Simulation summary

According to r2SCAN meta-GGA, K3PbCd2F9 (P-3m1) has a ΔE_hull of 53 meV per atom, a cohesive energy of 3.68 eV atom⁻¹, a volumetric mass density of 4.31 g/cc and an energy of formation including the spin-orbit interaction of -2.631 eV atom⁻¹.
According to r²SCAN+rVV10, C35H33NO4S (P1) has a ΔE_hull of 189 meV per atom, a cohesive energy of 5.05 eV atom⁻¹ and a volumetric mass density of 1.35 g/cc.